Simulation summary

Within PBEsol on HSE06 geometries, an Ag atom occupying a Si lattice site (AgSi) in 4H-silicon carbide (P6_3mc, #186) (4H polytype, charge -1, spin 1, on the hexagonal site of Si, about C3v symmetry, nucleus: Si with 4 C at 1.84 to 1.90 Å, 1.84 Å from the atom with the most spin, mean of 6 alike) (remark: the isotropic part lacks core polarization) is found to have an isotropic ²⁹Si hyperfine coupling a of 3.95 MHz and an axial ²⁹Si hyperfine coupling b (A∥ = a + 2b) of -0.38 MHz.